lead tin oxide Pb₅SnO₈ [#10], light: 450, lifetime: 1, gap: HSE06, bands: semilocal by a photovoltaic cell's simulation (drift-diffusion, with HSE06's gap and AMSET on r²SCAN's bands) -> optical-to-electrical conversion efficiency under 450 nm laser irradiation 55.0 %, V_oc under 450 nm laser irradiation 1.89 V, zero-bias spectral responsivity (SR) at a laser wavelength of 450 nm 351 mA/W, fill factor under 450 nm laser illumination 83 %
S₇Te [#19], light: 450, lifetime: 1, gap: HSE06, bands: semilocal by a photovoltaic cell's simulation (drift-diffusion, with HSE06's gap and AMSET on r²SCAN's bands) -> optical-to-electrical conversion efficiency under 450 nm laser irradiation 55.0 %, V_oc under 450 nm laser irradiation 1.98 V, zero-bias spectral responsivity (SR) at a laser wavelength of 450 nm 328 mA/W, fill factor under 450 nm laser illumination 85 %
As₂Ca₂Cl₂MgZn [#11] by a photovoltaic cell's simulation (drift-diffusion, with HSE06's gap and AMSET on r²SCAN's bands) -> optical-to-electrical conversion efficiency under 450 nm laser irradiation 38.3 %, fill factor under 450 nm laser illumination 79 %, zero-bias spectral responsivity (SR) at a laser wavelength of 450 nm 351 mA/W, V_oc under 450 nm laser irradiation 1.38 V
AsCa₂I [#227], light: 450, lifetime: 1, gap: HSE06, bands: semilocal by a photovoltaic cell's simulation (drift-diffusion, with HSE06's gap and AMSET on r²SCAN's bands) -> optical-to-electrical conversion efficiency under 450 nm laser irradiation 49.0 %, V_oc under 450 nm laser irradiation 1.64 V, zero-bias spectral responsivity (SR) at a laser wavelength of 450 nm 346 mA/W, fill factor under 450 nm laser illumination 87 %
defect chalcopyrite zinc aluminum telluride, light: 450, lifetime: 1, gap: HSE06, bands: semilocal by a photovoltaic cell's simulation (drift-diffusion, with HSE06's gap and AMSET on r²SCAN's bands) -> optical-to-electrical conversion efficiency under 450 nm laser irradiation 50.6 %, V_oc under 450 nm laser irradiation 1.69 V, zero-bias spectral responsivity (SR) at a laser wavelength of 450 nm 356 mA/W, fill factor under 450 nm laser illumination 84 %
LiAgAl2Te4 [I-4], light: 450, lifetime: 1, gap: HSE06, bands: semilocal by a photovoltaic cell's simulation (drift-diffusion, with HSE06's gap and AMSET on r²SCAN's bands) -> optical-to-electrical conversion efficiency under 450 nm laser irradiation 62.2 %, V_oc under 450 nm laser irradiation 2.11 V, zero-bias spectral responsivity (SR) at a laser wavelength of 450 nm 340 mA/W, fill factor under 450 nm laser illumination 87 %
SiTeS [Cc], light: 450, lifetime: 1, gap: HSE06, bands: semilocal by a photovoltaic cell's simulation (drift-diffusion, with HSE06's gap and AMSET on r²SCAN's bands) -> optical-to-electrical conversion efficiency under 450 nm laser irradiation 35.6 %, V_oc under 450 nm laser irradiation 1.81 V, zero-bias spectral responsivity (SR) at a laser wavelength of 450 nm 282 mA/W, fill factor under 450 nm laser illumination 70 %
magnesium zinc selenide MgZn₂Se₃ [#44], light: 450, lifetime: 1, gap: HSE06, bands: semilocal, shift: -0.1 by a photovoltaic cell's simulation (drift-diffusion from r²SCAN and HSE06, with an input set by hand) (remark: with an input set by hand) -> optical-to-electrical conversion efficiency under 450 nm laser irradiation 64.0 %, V_oc under 450 nm laser irradiation 2.09 V, zero-bias spectral responsivity (SR) at a laser wavelength of 450 nm 359 mA/W, fill factor under 450 nm laser illumination 85 %